DFT results

an O vacancy holding one H in amorphous In-Ga-Zn oxide (In:Ga:Zn = 2:1:3), charge +1, with H bonded to In at 1.79 Å, In at 2.31 Å, and 2.43 Å from the nearest O | r²SCAN (remark: a learned potential made the glass; this method's wavenumbers just missed their lab check) | highest H vibrational frequency in the harmonic approximation 1570 cm⁻¹ | net atomic charge of H from Bader analysis -0.43 e
interstitial H in amorphous In-Zn oxide (In:Zn = 1:5), charge -1, with H bonded to In at 1.81 Å, Zn at 1.81 Å, and 2.54 Å from the nearest O | r²SCAN (remark: a learned potential made the glass; this method's wavenumbers just missed their lab check) | highest H vibrational frequency in the harmonic approximation 1686 cm⁻¹ | net atomic charge of H from Bader analysis -0.44 e
substitutional H on an O site in amorphous indium zinc oxide (In/Zn = 5/1), net charge +1, H bridging three In atoms at 1.86, 2.06 and 2.33 Å, minimum H–O separation 2.53 Å | r²SCAN (remark: a learned potential made the glass; this method's wavenumbers just missed their lab check) | highest H vibrational frequency in the harmonic approximation 1442 cm⁻¹ | net atomic charge of H from Bader analysis -0.46 e
single H atom trapped in an O vacancy in low-density amorphous InGaZnO₄ (4.75 g cm⁻³), charge state +1, H bonded to Ga (1.63 Å) and In (2.25 Å), closest O 2.64 Å away from H | r²SCAN (remark: a learned potential made the glass; this method's wavenumbers just missed their lab check) | highest H vibrational frequency in the harmonic approximation 1669 cm⁻¹ | net atomic charge of H from Bader analysis -0.46 e
a-In-Zn-O (In:Zn = 1:2) containing an H_i defect, charge state -1, H bonded to Zn (1.60 Å) and In (1.82 Å), closest O 2.37 Å away from H | r²SCAN (remark: a learned potential made the glass; this method's wavenumbers just missed their lab check) | highest H vibrational frequency in the harmonic approximation 2038 cm⁻¹ | net atomic charge of H from Bader analysis -0.44 e
substitutional H on an O site in amorphous indium zinc oxide (In/Zn = 2/1), -1 charge state, H coordinated to two Zn (1.70, 1.74 Å) and one In (2.39 Å), nearest O 2.74 Å from H | r²SCAN (remark: a learned potential made the glass; this method's wavenumbers just missed their lab check) | highest H vibrational frequency in the harmonic approximation 1342 cm⁻¹ | net atomic charge of H from Bader analysis -0.46 e
substitutional H on an O site in amorphous gallium zinc oxide (Ga/Zn = 1/5), q = -1, H–Zn = 1.68 and 1.73 Å, nearest O at 2.53 Å from H | r²SCAN (remark: a learned potential made the glass; this method's wavenumbers just missed their lab check) | highest H vibrational frequency in the harmonic approximation 1355 cm⁻¹ | net atomic charge of H from Bader analysis -0.44 e
an O vacancy holding one H in amorphous In-Ga-Zn oxide (In:Ga:Zn = 1:3:6), charge +1, with H bonded to Ga at 1.70 Å, Zn at 1.72 Å, and 2.73 Å from the nearest O | r²SCAN (remark: a learned potential made the glass; this method's wavenumbers just missed their lab check) | highest H vibrational frequency in the harmonic approximation 1623 cm⁻¹ | net atomic charge of H from Bader analysis -0.45 e
substitutional H on an O site in amorphous indium gallium oxide (In/Ga = 1/2), q = -1, H–In = 1.80 and 2.11 Å, nearest O at 2.49 Å from H | r²SCAN (remark: a learned potential made the glass; this method's wavenumbers just missed their lab check) | highest H vibrational frequency in the harmonic approximation 1540 cm⁻¹ | net atomic charge of H from Bader analysis -0.45 e
a-In-Ga-O (In:Ga = 2:1) containing an H_i defect, q = -1, H–In = 1.91 and 1.93 Å, nearest O at 2.54 Å from H | r²SCAN (remark: a learned potential made the glass; this method's wavenumbers just missed their lab check) | highest H vibrational frequency in the harmonic approximation 1340 cm⁻¹ | net atomic charge of H from Bader analysis -0.46 e
a-In-Zn-O (In:Zn = 1:3) containing an H_i defect, q = -1, H–Zn = 1.71 and 1.76 Å, nearest O at 2.65 Å from H | r²SCAN (remark: a learned potential made the glass; this method's wavenumbers just missed their lab check) | highest H vibrational frequency in the harmonic approximation 1311 cm⁻¹ | net atomic charge of H from Bader analysis -0.45 e
interstitial H in amorphous In-Ga-Zn oxide (In:Ga:Zn = 3:1:1), charge -1, with H bonded to Zn at 1.92 Å, In at 1.95 Å, In at 2.11 Å, and 2.39 Å from the nearest O | r²SCAN (remark: a learned potential made the glass; this method's wavenumbers just missed their lab check) | highest H vibrational frequency in the harmonic approximation 1172 cm⁻¹ | net atomic charge of H from Bader analysis -0.47 e
H_i in a-In-Ga-Zn-O (In:Ga:Zn = 1:1:4), q = -1, H–Zn = 1.64 and 1.78 Å, nearest O at 2.54 Å from H | r²SCAN (remark: a learned potential made the glass; this method's wavenumbers just missed their lab check) | highest H vibrational frequency in the harmonic approximation 1540 cm⁻¹ | net atomic charge of H from Bader analysis -0.44 e
substitutional hydrogen on an oxygen site, H_O, in amorphous indium gallium zinc oxide (In:Ga:Zn = 1:4:1), charge -1, H coordinated to Ga at 1.57 Å, nearest-neighbour O of H at 2.40 Å | r²SCAN (remark: a learned potential made the glass; this method's wavenumbers just missed their lab check) | highest H vibrational frequency in the harmonic approximation 1922 cm⁻¹ | net atomic charge of H from Bader analysis -0.47 e
an O vacancy holding one H in amorphous Ga-Zn oxide (Ga:Zn = 2:1), charge +1, with H bonded to Ga at 1.56 Å, and 2.66 Å from the nearest O | r²SCAN (remark: a learned potential made the glass; this method's wavenumbers just missed their lab check) | highest H vibrational frequency in the harmonic approximation 1928 cm⁻¹ | net atomic charge of H from Bader analysis -0.38 e
interstitial H in amorphous Ga-Zn oxide (Ga:Zn = 1:1), charge -1, with H bonded to Zn at 1.58 Å, Zn at 1.68 Å, and 2.50 Å from the nearest O | r²SCAN (remark: a learned potential made the glass; this method's wavenumbers just missed their lab check) | highest H vibrational frequency in the harmonic approximation 1796 cm⁻¹ | net atomic charge of H from Bader analysis -0.39 e
H_i in a-In-Ga-Zn-O (In:Ga:Zn = 5:1:3), charge state -1, H bonded to Zn (1.72 Å) and In (1.97 Å), closest O 2.50 Å away from H | r²SCAN (remark: a learned potential made the glass; this method's wavenumbers just missed their lab check) | highest H vibrational frequency in the harmonic approximation 1298 cm⁻¹ | net atomic charge of H from Bader analysis -0.45 e
substitutional hydrogen on an oxygen site, H_O, in amorphous indium gallium zinc oxide (In:Ga:Zn = 1:3:2), charge state -1, H bonded to Ga (1.72 Å) and In (1.83 Å), closest O 2.65 Å away from H | r²SCAN (remark: a learned potential made the glass; this method's wavenumbers just missed their lab check) | highest H vibrational frequency in the harmonic approximation 1592 cm⁻¹ | net atomic charge of H from Bader analysis -0.45 e
substitutional H on an O site in amorphous indium gallium oxide (In/Ga = 3/1), q = +1, H–In = 1.88 and 2.07 Å, nearest O at 2.60 Å from H | r²SCAN (remark: a learned potential made the glass; this method's wavenumbers just missed their lab check) | highest H vibrational frequency in the harmonic approximation 1356 cm⁻¹ | net atomic charge of H from Bader analysis -0.48 e
interstitial H in amorphous Ga-Zn oxide (Ga:Zn = 5:1), charge -1, with H bonded to Ga at 1.60 Å, Zn at 2.05 Å, and 2.47 Å from the nearest O | r²SCAN (remark: a learned potential made the glass; this method's wavenumbers just missed their lab check) | highest H vibrational frequency in the harmonic approximation 1736 cm⁻¹ | net atomic charge of H from Bader analysis -0.42 e
a-Ga-Zn-O (Ga:Zn = 1:2) containing an H_i defect, charge -1, H coordinated to Zn at 1.55 Å, nearest-neighbour O of H at 2.56 Å | r²SCAN (remark: a learned potential made the glass; this method's wavenumbers just missed their lab check) | highest H vibrational frequency in the harmonic approximation 1764 cm⁻¹ | net atomic charge of H from Bader analysis -0.38 e
an O vacancy holding one H in amorphous In-Ga-Zn oxide (In:Ga:Zn = 1:2:1), charge -1, with H bonded to Ga at 1.65 Å, Ga at 1.80 Å, and 2.61 Å from the nearest O | r²SCAN (remark: a learned potential made the glass; this method's wavenumbers just missed their lab check) | highest H vibrational frequency in the harmonic approximation 1639 cm⁻¹ | net atomic charge of H from Bader analysis -0.46 e
H_O defect, a single H in place of O, in a-Ga₂O₃, q = -1, H–Ga = 1.56 and 2.04 Å, nearest O at 2.55 Å from H | r²SCAN (remark: a learned potential made the glass; this method's wavenumbers just missed their lab check) | highest H vibrational frequency in the harmonic approximation 1927 cm⁻¹ | net atomic charge of H from Bader analysis -0.41 e
substitutional hydrogen on an oxygen site, H_O, in amorphous indium gallium zinc oxide (In:Ga:Zn = 10:1:1), q = +1, H–In = 1.92 and 2.15 Å, nearest O at 2.70 Å from H | r²SCAN (remark: a learned potential made the glass; this method's wavenumbers just missed their lab check) | highest H vibrational frequency in the harmonic approximation 1183 cm⁻¹ | net atomic charge of H from Bader analysis -0.47 e